Q: What does PBEsol on HSE06 geometries give for an As atom occupying a N lattice site in alpha-GaN (charge +1, spin 1/2, about C1 symmetry, nucleus: Ga with 3 N at 1.91 to 1.93 Å and 1 As at 2.31 Å, 2.31 Å from the atom with the most spin) (remark: the isotropic part lacks core polarization)?
A: The isotropic ⁶⁹Ga hyperfine coupling a is -29.4 MHz and the axial ⁶⁹Ga hyperfine coupling b (A∥ = a + 2b) is 10.2 MHz.